Crystal, Case, Theory, Remark, Bader charge of the Mg atom [e], Total Bader charge of the ligands [e], Outward displacement of the Mg atom [angstrom], Minimum Mg-surface bond length [angstrom], "Remaining surface coordination of the Mg atom, ligands excluded"
MgCl2(10-14), "top Mg atom (originally bonded to 5 Cl) carrying 2 PF3, 1.56 nm² cell", r2SCAN+rVV10, a state may be metastable, 1.73, -0.08, 1.28, 2.49, 4